Simulation summary

LaAlO3 in non-crystalline form, reaction La-O + HCl → La-Cl + H-O of one molecule with one La-O bond, at one representative 2.43 Å La–O bond, attacked La coordinated by 8 O, leaving O by 4 La at 103°, 105° and 110° to that bond | r2SCAN+rVV10 (remark: this method missed its lab check on reaction energies; a learned potential made the glass; other bonds change too; the search is unsure in glasses with a metal; the molecule falls apart with no barrier; the attacked bond doesn't fully break; includes a lasting rearrangement of the glass) | reaction energy relative to the gas-phase molecule and the pristine glass (negative = exothermic) -0.34 eV
elementary step Al(C2H5)3(ads) + ZrF4(ads) → Al(C2H5)3F(ads) + ZrF3(ads) on Al-terminated D0_23 ZrAl3(110) | rev-vdW-DF2 (remark: this method puts whole depositions too far uphill) | ΔE_rxn (species adsorbed separately) 0.77 eV
Hf2Si2O5N2 in non-crystalline form, reaction Hf-O + HCl → Hf-Cl + H-O of one molecule with one Hf-O bond, lowest located in a site search for this bond type | rev-vdW-DF2 on r2SCAN+rVV10 geometries (remark: the same calculation in r2SCAN+rVV10 missed its lab check on reaction energies; a learned potential made the glass; the search is unsure in glasses with a metal; the attacked bond doesn't fully break) | reaction energy relative to the gas-phase molecule and the pristine glass (negative = exothermic) -1.68 eV
biaxially strained (+1.5%) clean Si(001)-(2×1), reaction Pb (adatom) + Si (top layer) → Pb (top layer) + Si (adatom) (an adatom's exchange into the top layer), 2.44 nm² surface cell | RPBE//r2SCAN+rVV10 (remark: not checked against measurements; a bare dimer is flat rather than buckled in some state; on this stretched face a flat dimer may be lower) | reaction energy (negative = exothermic) 0.58 eV | E_rxn to the product, at the best site located 0.38 eV
fivefold-coordinated site on the α-AlF3 (01-12) surface, ligand transfer F* + SiBr4 → Br* + SiFBr3, which hands Br to a top Al atom (originally bonded to 5 F), 1.92 nm² surface cell | rev-vdW-DF2//r2SCAN+rVV10 (remark: not checked against measurements; the ligand ends on another atom) | reaction energy from the deepest bound state found to the separated products 0.85 eV
reaction Al(C2H5)Cl2* → AlCl2* + C2H5* on Al/Cu-terminated θ-CuAl2(101) | RPBE//rev-vdW-DF2 (remark: this method puts whole depositions too far uphill) | ΔE_rxn (species adsorbed separately) 0.10 eV
reaction AlH3(N(CH3)3)* → AlH2(N(CH3)3)* + H* on Al/Cu-terminated η2-CuAl(001) (axes b < c < a) | rev-vdW-DF2 (remark: this method puts whole depositions too far uphill) | ΔE_rxn (species adsorbed separately) 0.26 eV
the reaction CCN* → CN* + C* on Pt(111) | rev-vdW-DF2 (remark: not checked against measurements) | ΔE_rxn (species adsorbed separately) 0.31 eV